{"formula": "single Mo adatom on the Ru(0001) surface whose outermost layer is one-quarter Ti", "xc": "transition-state theory on PBEsol with r²SCAN+rVV10's prefactor", "remark": "not checked against measurements; the added element's arrangement is assumed", "hopping rate per path in the easiest direction at 25 °C [s⁻¹]": 9.6e-15, "hopping rate per path in the easiest direction at 100 °C [s⁻¹]": 2.1e-09, "hopping rate per path in the easiest direction at 250 °C [s⁻¹]": 0.0027, "hopping rate per path in the easiest direction at 400 °C [s⁻¹]": 6.4}